Compound	Theory	Remark	Result	measured
BeTe(110)/InP(110) interface	r²SCAN+rVV10 with dielectric-dependent hybrid r²SCAN band edges	this method missed its lab check	CBO (BeTe relative to InP) 1.15 eV	-
cubic CdSe(110)/CuInTe2(110) interface	r²SCAN+rVV10 with dielectric-dependent hybrid r²SCAN band edges	this method missed its lab check	CBO (CdSe relative to CuInTe2) -0.36 eV	-
TlBiTe2(0001)/WS2(0001) interface	r²SCAN+rVV10 with HSE06 band edges	-	CBO (TlBiTe2 relative to WS2) -0.43 eV	-
cubic CdS(100)/GaAs(100) interface, coincidence cell 2	r²SCAN+rVV10	this method missed its lab check	CBO (CdS relative to GaAs) -0.40 eV	-
F-43m AlSb(100) on F-43m CdSe(100), fit 3	DFT-HSE06	this method missed its lab check	CBO (AlSb relative to CdSe) 1.11 eV	-
ZnSe(100)/GaAs(100) interface, coincidence cell 2	r²SCAN+rVV10 with HSE06 band edges	this method missed its lab check	CBO (ZnSe relative to GaAs) 0.42 eV	the interface of GaAs with ZnSe: conduction band offset 0.059 eV (in size, 298 K, transverse acoustoelectric voltage spectroscopy)
LiF(100)/Ge(100) interface	r²SCAN+rVV10	this method missed its lab check	CBO (LiF relative to Ge) 5.47 eV	-
cubic CdS(110)/InAs(110) interface	r²SCAN+rVV10 with dielectric-dependent hybrid r²SCAN band edges	this method missed its lab check	CBO (CdS relative to InAs) 0.74 eV	-
AlAs(110)/CuInS2(110) interface	r²SCAN+rVV10	this method missed its lab check	CBO (AlAs relative to CuInS2) 1.13 eV	-
BeS(110)/BAs(110) interface	DFT-HSE06	this method missed its lab check	CBO (BeS relative to BAs) -0.19 eV	-
BeTe(110)/CuAlSe2(110) interface	r²SCAN+rVV10	this method missed its lab check	CBO (BeTe relative to CuAlSe2) 0.70 eV	-
ZnTe(100)/InAs(100) interface, coincidence cell 3	r²SCAN+rVV10 with HSE06 band edges	this method missed its lab check	CBO (ZnTe relative to InAs) 1.89 eV	-
CuAlTe2(110)/InAs(110) interface	DFT-HSE06	this method missed its lab check	CBO (CuAlTe2 relative to InAs) 1.88 eV	-
GaP(110)/AlAs(110) interface	r²SCAN+rVV10	this method missed its lab check	CBO (GaP relative to AlAs) 0.10 eV	-
AlP(110)/Ge(110) interface	r²SCAN+rVV10 with dielectric-dependent hybrid r²SCAN band edges	this method missed its lab check	CBO (AlP relative to Ge) -0.08 eV	-
cubic ZnS(100)/AlP(100) interface, coincidence cell 2	r²SCAN+rVV10 with HSE06 band edges	this method missed its lab check	CBO (ZnS relative to AlP) 0.94 eV	-